Calculated properties

[rev-vdW-DF2//r2SCAN+rVV10] clean tungsten (110) surface, reaction [C4H9S]* + TaCl5 → Cl* + [C4H9S]TaCl4 at a full inhibitor layer of butanethiol (bound by BuSH → C4H9S* + ½ H2; 6.1 per nm²), less one molecule per cell,, 1.48 nm² cell (remark: not checked against measurements; other bonds change too; the reference layer relaxed to a lower form): reaction energy to the fully separated products, referenced to the separated reactants = 1.09 eV
[transition-state theory on optB88-vdW//r2SCAN+rVV10] amorphous HfO2 with 6.7 OH per nm², acetone adsorbed, 1.19 nm² cell, gas at 10 Pa (remark: not checked against measurements; one patch of a glass that a learned potential made): log₁₀ of the equilibrium fractional surface coverage of the undissociated molecule at 250 °C, reactions excluded = -3.4
[rev-vdW-DF2//r2SCAN+rVV10] amorphous Si3N4 with 4.3 NH2 and 4.3 NH per nm², carrying the product of N-H* + CoCp2 → N-Co(C5H5)* + CpH, reaction Co(C5H5)* + H2 → CoH(C5H5)* + H* (with that H on an atom that held the fragment), 1.16 nm² cell (remark: not checked against measurements; its edge-sharing tetrahedra may be unusually reactive; one patch of a glass that a learned potential made; the precursor's own reaction is doubtful; the reference surface relaxed to a lower form; the slab has a lower form): transition-state energy relative to the separated reactants = 0.49 eV, reaction energy from the separated reactants to the adsorbed products, with the surface annealed = -0.51 eV
[transition-state theory on ωB97M-V//r2SCAN+rVV10] amorphous Ta2O5 with 4.7 OH·nm⁻² following the surface reaction O-H* + Ru(cymene)(chd) → O-Ru(cymene)(chd·H)*, reaction Ru(cymene)(chd·H)* + H2 → RuH(cymene)(chd·H)* + H* (with that H on an atom that held the fragment), 1.27 nm² cell, gas at 10 Pa (remark: not checked against measurements; a lower path may exist; one patch of a glass that a learned potential made; the slab has a lower form; with estimated vibrations): log10 of the rate constant from the adsorbed state in s⁻¹ at 250 °C = 2.2
[optB88-vdW//r2SCAN+rVV10] TiN (100), bare, reaction NiCp2 → Ni(C5H5)* + C5H5* (NiCp2 = bis(cyclopentadienyl)nickel) at a full inhibitor layer of aniline (bound by aniline → C6H6N* + ½ H2; 4.5 per nm²), 1.78 nm² cell (remark: not checked against measurements; from a constrained structure, not a true saddle; its electronic state is in doubt): ETS − EIS, with the adsorbed state as initial state (IS) = 7.84 eV
[r2SCAN+rVV10] bare Ru(0001), H2 adsorbed on a full inhibitor layer of CF3COOH (bound by CF3COOH → C2O2F3* + ½ H2; 6.3 per nm²), 1.57 nm² cell (remark: this method missed its lab check on layers' densities and losses): molecular adsorption energy (negative if bound) = -0.63 eV
[transition-state theory on r2SCAN+rVV10] clean copper (111) surface, reaction [CH3O3S]* + Ru(tmm)(CO)3 → [CH3O3S]Ru(tmm)(CO)2* + CO (Ru(tmm)(CO)3 = tricarbonyl(trimethylenemethane)ruthenium) at a full inhibitor layer of methanesulfonic acid (bound by MeSO3H → CH3SO3* + ½ H2; 5.4 per nm²), less one molecule per cell,, 1.48 nm² cell, gas at 10 Pa (remark: not checked against measurements; the reference layer relaxed to a lower form; with estimated vibrations): log10 of the site-normalized net reaction rate in s⁻¹ at 150 °C, with competing channels neglected = -15.7, log10 of the site-normalized net reaction rate in s⁻¹ at 250 °C, with competing channels neglected = -12.9, log10 of the site-normalized net reaction rate in s⁻¹ at 350 °C, with competing channels neglected = -11.0
[HSE06-D3(BJ)//r2SCAN+rVV10] bare amorphous Al2O3, reaction RuCp2 → Ru(C5H5)* + C5H5* (RuCp2 = bis(cyclopentadienyl)ruthenium), 1.11 nm² cell (remark: not checked against measurements; one patch of a glass that a learned potential made): reaction energy with the products still adsorbed, referenced to the separated reactants = 0.19 eV
[transition-state theory on rev-vdW-DF2//r2SCAN+rVV10] a-MoO3 with 4.1 OH/nm² (Mo native oxide model), reaction Ru(tmm)(CO)3 → Ru(tmm)(CO)2* + CO (Ru(tmm)(CO)3 = tricarbonyl(trimethylenemethane)ruthenium) at a full inhibitor layer of butylphosphonic acid (bound by BuPO3H2 + OH* → PC4H10O3* + H2O; 3.4 per nm²), 1.46 nm² cell, gas at 10 Pa (remark: not checked against measurements; from a constrained structure, not a true saddle; one patch of a glass that a learned potential made; with estimated vibrations): log10 of the rate constant from the adsorbed state in s⁻¹ at 250 °C = -8.8
[r2SCAN+rVV10] clean molybdenum (110) surface, Mo(CO)6 adsorbed on a full inhibitor layer of hexanethiol (bound by HexSH → C6H13S* + ½ H2; 5.9 per nm²), less one molecule per cell,, 1.54 nm² cell (remark: the reference layer relaxed to a lower form): d_min(O_molecule–H_inhibitor) = 2.56 Å, vertical distance of the precursor's Mo above the undisturbed layer's highest heavy atom = 2.1 Å, net QTAIM (Bader) charge of the adsorbed species = -0.13 e
[r2SCAN+rVV10] hydroxylated monoclinic ZrO2(-111), with 4.5 bridging OH per nm², carrying the product of O-H* + MoO2(acac)2 → O-MoO2(acac)* + Hacac, reaction MoO2(acac)* + H2 → MoHO2* + Hacac, 1.33 nm² cell: zero-point energy correction to the transition-state energy relative to the separated reactants = 0.13 eV
[optB88-vdW//r2SCAN+rVV10] wurtzite CoO(0001) with 5.7 bridging OH per nm² (a model of cobalt's native oxide), reaction Hf(NO3)4 → Hf(NO3)3* + NO3*, 1.40 nm² cell (remark: r2SCAN+rVV10 missed its lab check on barriers; a lower path may exist; this method nearly closes the oxide's gap): transition-state energy relative to the separated reactants = -1.91 eV
[r2SCAN+rVV10] bare Pt(111), reaction HfCl4 → HfCl3* + Cl* at a full inhibitor layer of butylphosphonic acid (bound by BuPO3H2 → PC4H10O3* + ½ H2; 4.8 per nm²), less one molecule per cell,, 1.67 nm² cell (remark: an unconfirmed saddle; the reference layer relaxed to a lower form): q_Bader of the reacting Pt atom at the transition state = -0.05 e, q_Bader of the reacting Hf atom at the transition state = 2.60 e, q_Bader of the reacting Cl atom at the transition state = -0.60 e
[transition-state theory on r2SCAN+rVV10] bare W-terminated WC(0001), bis(ethylcyclopentadienyl)ruthenium adsorbed on a full inhibitor layer of (dimethylamino)trimethylsilane (bound by SiMe3(NMe2) → SiC4H12N* + CH3*; 1.1 per nm²), 0.88 nm² cell, gas at 10 Pa (remark: not checked against measurements; crowded by its periodic images; with estimated vibrations): log₁₀ of the equilibrium fractional surface coverage of the undissociated molecule at 250 °C, reactions excluded = -5.8
[transition-state theory on optB88-vdW//r2SCAN+rVV10] amorphous TiO2 with 4.1 OH per nm², carrying the product of O-H* + Ru(C6H6)(chd) → O-Ru(C6H6)(chd·H)*, reaction Ru(C6H6)(chd·H)* + H2 → RuH(C6H6)* + chd·H2, 1.46 nm² cell, gas at 10 Pa (remark: not checked against measurements; one patch of a glass that a learned potential made): Arrhenius activation energy of the gaseous product's desorption step, 250 °C = 0.62 eV, log10 of the first-order rate constant for desorption of the gaseous product in s⁻¹ at 250 °C = 10.6
[transition-state theory on optB88-vdW//r2SCAN+rVV10] (101) surface of α-cristobalite SiO2 with 4.9 single Si-OH groups per nm², reaction O-H* + HfCl4 → O-HfCl3* + HCl at a full inhibitor layer of (dimethylamino)trimethylsilane (bound by SiMe3(NMe2) + H* → SiC3H9* + C2H7N; 2.5 per nm²), less one molecule per cell,, 1.63 nm² cell, gas at 10 Pa (remark: not checked against measurements; from a constrained structure, not a true saddle; with estimated vibrations): log10 of the site-normalized net reaction rate in s⁻¹ at 150 °C, with competing channels neglected = 4.1, log10 of the site-normalized net reaction rate in s⁻¹ at 250 °C, with competing channels neglected = 4.0, log10 of the site-normalized net reaction rate in s⁻¹ at 350 °C, with competing channels neglected = 3.6
[optB88-vdW//r2SCAN+rVV10] bare Co(0001), reaction [C2H5O]* + MoCl5 → Cl* + [C2H5O]MoCl4* at a full inhibitor layer of ethanol (bound by EtOH → C2H5O* + ½ H2; 5.4 per nm²), less one molecule per cell,, 1.47 nm² cell (remark: not checked against measurements; the reference layer relaxed to a lower form): reaction energy with the products still adsorbed, referenced to the separated reactants = -3.52 eV, reaction energy to the fully separated products, referenced to the separated reactants = -0.59 eV
[transition-state theory on HSE06-D3(BJ)//r2SCAN+rVV10] amorphous WO3 with 4.1 OH per nm² (a model of tungsten's native oxide), carrying the product of O-H* + Mo(NtBu)2(NMe2)2 → O-Mo(NtBu)2(NMe2)* + HNMe2, reaction Mo(NtBu)2(NMe2)* + H2 → MoH(NtBu)(NHtBu)(NMe2)*, 1.46 nm² cell, gas at 10 Pa (remark: not checked against measurements; one patch of a glass that a learned potential made; the precursor's own reaction is doubtful; with estimated vibrations): log10 of the rate constant from the adsorbed state in s⁻¹ at 250 °C = -5.0
[transition-state theory on r2SCAN+rVV10] bare cubic TaN(100), distorted, reaction C2H3O2* → CH3* + CO2 at a full inhibitor layer of acetic acid (bound by AcOH → C2H3O2* + ½ H2; 5.2 per nm²), 1.54 nm² cell (remark: this method missed its lab check on layers' densities and losses; a higher saddle may lie on the way; the ideal slab's distortion is peculiar to this cell; with estimated vibrations): Ea(forward, 250 °C) in the Arrhenius rate law = 2.73 eV, log10 of the forward Arrhenius prefactor in s⁻¹ at 250 °C = 13.5, decadic logarithm of the rate constant for the forward step in s⁻¹ at 250 °C = -12.8, log10 of the reverse rate constant in s⁻¹ at 250 °C = 6.8
[optB88-vdW//r2SCAN+rVV10] hydroxylated wurtzite ZnO(0001), with 5.6 bridging OH per nm², reaction Hf(NMe2)4 → Hf(NMe2)3* + NMe2* (Hf(NMe2)4 = tetrakis(dimethylamido)hafnium) at a full inhibitor layer of (dimethylamino)trimethylsilane (bound by SiMe3(NMe2) + H* → SiC3H9* + C2H7N; 2.8 per nm²), 1.44 nm² cell (remark: not checked against measurements; in the adsorbed product the ligand only bridges to the surface; the polar slab has an unscreened field): reaction energy with the products still adsorbed, referenced to the separated reactants = 0.93 eV